Computed values

crystal	symmetry	functional	remark	mean first-shell distance ⟨R⟩ for the Ni site [Å]
Ni3CdGe4O8	Pm	PBE	not the ground state	2.009
Ni2Pd4Ge2Si	Pm	PBE	-	2.740
monoclinic Nb3Ni3SnGeSi2	#6	r2SCAN	-	2.417